SrCaBi2O6 in R3 | DFT (r2SCAN) (remark: doubtful: this method may have relaxed the cell to another structure than the given one) | E_form: -2.01 eV/atom